First-principles data

Formula	Method	Remark	Result
rutile-type MgF₂(101) with a Sb(0001) overlayer	r2SCAN+rVV10 with HSE06 band edges	-	electron barrier 3.47 eV
Mg₂NF(001)/SrHCl(001) junction	r2SCAN+rVV10 with HSE06 band edges	-	valence offset (film less substrate) 1.40 eV; conduction offset (film less substrate) 0.03 eV
PrCuS₂(001)/BAs(110) interface	r2SCAN+rVV10	-	work of separation 0.96 J/m²; shortest distance across 1.90 Å; interface dipole -0.15 eV
Cd₀.₆₈₇₅Mg₀.₃₁₂₅S₀.₅Se₀.₅/ZnSe₁₋ₓTeₓ (x = 0.6875) heterojunction, strained to InP (001)	HSE06 with spin–orbit coupling	-	electron barrier from the first layer into the second 0.779 eV; hole barrier from the first layer into the second -1.184 eV; computed first layer's gap 2.259 eV; computed second layer's gap 1.854 eV
Cu₃AsS₄(110)/SiSe₂(100) junction	r2SCAN+rVV10 with HSE06 band edges	-	valence offset (film less substrate) 1.18 eV; conduction offset (film less substrate) -0.51 eV
SiS₂(100)/AgScO₂(0001) junction	r2SCAN+rVV10 with HSE06 band edges	-	valence offset (film less substrate) -2.63 eV; conduction offset (film less substrate) -2.28 eV
HfRu on Cd2SeTe(001)	r2SCAN meta-GGA	-	interface energy 0.50 J/m²
Ta₃Sc gate electrode on amorphous ZrO₂	r2SCAN meta-GGA	a learned potential made the glass	work function of the parted electrode 3.325 eV; unrelaxed work of separation 4.277 J/m²
In₂AsP(001) with an YAs overlayer	r2SCAN meta-GGA	-	interface energy 0.81 J/m²
rhombohedral perovskite-type LaAlO₃(101̄4) with a TiN(001) overlayer	r2SCAN+rVV10	-	spacing 2.00 Å
6H-SiC(0001) with a LuSi overlayer	r2SCAN meta-GGA	-	interface energy 2.03 J/m²
GaN(0001̄) with a NbPtSi overlayer	r2SCAN with HSE06 band edges	this method failed its lab check	electron barrier 0.57 eV; hole barrier 2.58 eV